Simulation summary

[r2SCAN] FeB-type HfSi: free-carrier plasma frequency = 2.9 eV, ⟨v_F²⟩^(1/2) = 0.56 ×10⁶ m/s, logarithmic moment ω_ln of the Eliashberg function = 21 meV, λ-weighted rms phonon frequency √⟨ω²⟩ = 28 meV, λ⟨(ħω)²⟩ = 110 meV², energy below which phonons contribute 50% of the EPC constant λ = 17 meV
[r2SCAN] KErO2 (R-3m), absolute temperature 600 K: cubic-to-harmonic force ratio in percent at classical thermal displacements = 26, percent 4-phonon contribution to τ⁻¹ of heat-carrying phonons = 15, percent of lattice heat conduction due to interband phonon tunneling = 5
[HSE06] Pd(AsF6)2 (P-1): ε_inf = 2.26, refractive index (RI) = 1.50, linear birefringence = 0.030, sub-gap reflectivity R = 0.041, electronic contribution to the polarizability = 13.0 Å³ per formula unit
[HSE06 + SOC] CaB2O2(OH)4 (C2/c), holes: Seebeck coefficient (1e+18 cm⁻³ doping, 600 K) = 793 uV/K, Seebeck coefficient (1e+19 cm⁻³ doping, 600 K) = 595 uV/K, Seebeck coefficient (1e+20 cm⁻³ doping, 600 K) = 397 uV/K, Seebeck coefficient (1e+21 cm⁻³ doping, 600 K) = 204 uV/K